DFT results

crystal, space group, method, result
Ti₅NbIn₄, P4/mmm, DFT (r2SCAN), "electrons per atom (filled shells, Ti 3d) 2.9; band centre from the Fermi level (filled shells, Ti 3d) -1.26 eV; electrons per atom (filled shells, Nb 4d) 4.4; band centre from the Fermi level (filled shells, Nb 4d) -1.26 eV; electrons per atom (filled shells, In 5s) 1.1; band centre from the Fermi level (filled shells, In 5s) -6.22 eV"
SrLaAuSe₃, Cmcm, r2SCAN+rVV10, electron density of states mass 0.24 m_e; effective density of conduction states at 300 K 2.9e+18 per cm³; distance to the next conduction band 0.33 eV; hole mass 0.94 m_e; hole density of states mass 1.1 m_e; effective density of valence states at 300 K 3e+19 per cm³
Rb₃Ce₂ThTe₆, C2/m, r2SCAN+rVV10, nearest neighbours (Th–Te) 3.16 Å; nearest neighbours (Ce–Te) 3.24 Å; nearest neighbours (Rb–Te) 3.61 Å
Ag₂HgSnF₈, P2/m, DFT (r2SCAN), electron mass (at 5° from [101]) 0.44 m_e; electron mass (along b) 0.62 m_e; electron mass (along [10−1]) 0.67 m_e
Pd₆In₂Sb, P6̄2m, DFT (r2SCAN), formation energy -0.5 eV per atom
ordered Ta₀.₅Nb₀.₅MoB₂, Amm2, DFT (r2SCAN), mean Bader basin volume (Ta) 12.2 Å³; mean Bader basin volume (Nb) 11.9 Å³; mean Bader basin volume (Mo) 13.4 Å³; mean Bader basin volume (B) 8.8 Å³
Sr₂LaPt, P4/nmm, DFT (r2SCAN), volume 42 Å³ per atom
CuAu₅, P6̄2m, DFT (r2SCAN), field gradient Vzz (Cu) -0.41 ×10²¹ V/m²; field gradient's asymmetry (Cu) 0.00; quadrupole coupling size (Cu) 2.18 MHz; highest NQR line (Cu) 1.09 MHz
TlPuO₄, P2₁/c, DFT (r2SCAN), magnetic moment 0.0 μB per atom
BiTiTaO6, P-31c, DFT (r2SCAN), electron mass (in the ab plane) 1.4 m_e; electron mass (along c) 0.87 m_e
FrGeAt₃, R3m, r2SCAN with spin–orbit coupling, r2SCAN gap with the coupling 0.25 eV
Ca₂NiCu₃Sb₄, P4̄m2, DFT (r2SCAN), states at the Fermi level per eV per atom of its element (Ca 3d) 0.22; states at the Fermi level per eV per atom of its element (Ni 3d) 0.86; states at the Fermi level per eV per atom of its element (Cu 3d) 0.11; states at the Fermi level per eV per atom of its element (Sb 5s) 0.034; states at the Fermi level per eV per atom of its element (Sb 5p) 0.43